* Ru(0001), with a full layer of H in fcc hollows, surface Ru atom (bonded to 2 H and 9 Ru; level with the adsorbate-free surface's top heavy atom) beside reacted CF (turned into CHF (with H from the slab, on Ru)), coverage 0.99 per nm²: r2SCAN ΔSCF on r2SCAN+rVV10 geometries (remark: its lab check passed, but had no case like this; other products may be lower) Ru 3d5/2 core-level binding energy (CLBE, Fermi-level reference, aligned to one measured peak) 279.81 eV, ΔE_B(Ru 3d5/2) relative to the substrate line -0.19 eV, initial-state contribution to the Ru 3d5/2 core-level shift relative to the substrate peak -0.09 eV, final-state term of ΔE_B(Ru 3d5/2) relative to the substrate peak -0.10 eV